Simulation summary

| Formula | Symmetry | System | Method | Mean electron mass [m_e] | lab value |
|---|---|---|---|---|---|
| zinc-blende BP | F-43m | -1.2% biaxial strain in the (001) plane | WC | 0.30 | unstrained BP (zincblende, F-43m): electron mass = 0.67 m_e (300 K) |
| hexagonal Li3Sb | P63/mmc | - | DFT-PBEsol | 0.27 | - |
| HfAlCN | P3m1 | - | r2SCAN+D3(BJ)-ATM | 0.35 | - |
| rock-salt CaSe | - | - | MS2 | 0.40 | - |